First-principles data

NaBI₄ (No. 63) / r2SCAN+rVV10 / calculated minimum direct band gap 2.71 eV